| formula | symmetry | system | theory | remark | result |
|---|---|---|---|---|---|
| ZrTiMoPd(110) slab | F-43m | 9.1 Å film | SevenNet-0 (machine-learned potential) | - | surface energy γ 1.7 J/m² |
| BaSrS2O8 | P-3m1 | La substituting for Sr, 16.7% La | HSE06 hybrid DFT | - | calculated largest gap near E_F 5.646 eV; calculated energy of the lowest unoccupied state relative to the highest occupied state 0.661 eV; M_tot per cell 1 μB; largest atomic spin magnetic moment 0.337 μB |
| FeCo3Pd3 | Imm2 | - | EAM (force field) | - | shear modulus (VRH average) 53.15 GPa; VRH Young's modulus 145.3 GPa; ν_VRH 0.367; polycrystalline longitudinal elastic wave velocity v_l 4.997 km/s; transverse elastic wave velocity in the polycrystal 2.293 km/s; Debye temperature Θ_D from the average sound velocity 327.6 K |
| Ca5MgS6(010) slab | C2/m | 5.9 Å film | DFT-LDA | doubtful: it includes the strain energy of another functional's geometry | surface energy γ 1.1 J/m² |
| Ba5In2Sn | Fmmm | Si substitutional on Sn, 1 in 4 | PET-OMat-S (machine-learned potential) | - | energy of substitution 1.1 eV |
| Ag6ZnSn2 | Immm | neutral Ag vacancy (10-fold site), 27-atom cell, from the pure elements | DFT (PBEsol) | - | E_f 0.7 eV |
| Y3Ag2Al | P-3m1 | (10-10) surface, 13.1 Å film | DFT (PBEsol) | - | surface energy γ 1.2 J/m² |
| CaPt2In7 | Fmmm | - | vdW-DF2 | - | average DOS within approximately ±0.4 eV of the Fermi level 0.371 states/eV per atom |